Calculated properties

## Al2O3 [Pm], neutral O vacancy (site 3 of 9), 30-atom cell, Al-rich
LAK results
remark: doubtful: it includes the strain energy of another functional's geometry
defect formation enthalpy ΔH_f: 1.4 eV

## Nd2O2S [P-3m1, No. 164], (11-20) surface plane, film thickness 3.9 Å
r2SCAN meta-GGA results
magnetization M: 1.2 Bohr magnetons per atom